DFT results

At the HSE06 hybrid DFT level, YAlO2S (P4mm) (-3.6% biaxial strain in the (001) plane, other dimensions held) shows a calculated E$_g$^dir of 4.849 eV, a median optical excitation energy of 9.803 eV, a strain energy of 48.60 meV per atom and an average in-plane stress (tensile positive) of -15.96 GPa. According to DD-r²SCANH, Fr$_3$CsBrCl$_3$ (Amm2) has a calculated E$_g$^dir of 7.245 eV and a median optical excitation energy of 13.87 eV. According to r²SCANh, H3PS4 (Cm) has a calculated E$_g$^dir of 3.939 eV. At the rVV10 level, C$_5$BCl$_2$MnO$_5$ (Fdd2) (under 1 GPa pressure) shows a calculated E$_g$^dir of 3.455 eV. At the LC-ωPBE level, C$_{11}$H$_{24}$Cl$_6$Al$_2$Te$_2$ (P$\bar{1}$) shows a calculated E$_g$^dir of 10.54 eV. At the rev-vdW-DF2 level, GeSn$_2$Zn$_3$O$_6$ (P4mm) (at the lattice parameters of CdSn$_2$Zn$_3$O$_6$) shows a calculated E$_g$^dir of 2.012 eV. According to r2SCAN meta-GGA, SnO (I4/m) (+1.2% equibiaxial strain in (100)) has a calculated E$_g$^dir of 1.567 eV. Experiment gives unstrained SnO (P4/nmm) a smallest direct gap of 2.5 eV. According to HSE06 hybrid DFT, Na$_2$YAsO$_4$ (P2/m) has a calculated E$_g$^dir of 2.951 eV and a directional harmonic mean hole mass ⟨1/m$_h$*⟩⁻¹ of 0.967 m0.